Simulation summary

## FeAu4, (101) surface slab, about 8 Å thick ({551} on the underlying cubic axes)
rMS-RPBEl results
work function φ: 4.86 eV